Computed values

According to rev-vdW-DF2, atomic B on the Ni-terminated δ-Ni2Si(100) surface (with b < a < c, B loading of 1.9 atoms/nm², in its most stable site) has a z(B) − z(top atoms of clean surface) of -0.24 Å, a closest boron–nickel contact distance of 1.93 Å, a closest boron–silicon contact distance of 2.18 Å and an atoms-in-molecules (AIM) charge of boron of -0.40 e.
According to rev-vdW-DF2, atomic B on the Mo/Si-terminated tetragonal MoSi2(110) surface (B coverage 1.9 atoms/nm², lowest-energy site) has a z(B) − z(top atoms of clean surface) of 1.05 Å, a closest boron–silicon contact distance of 1.87 Å and an atoms-in-molecules (AIM) charge of boron of -1.47 e.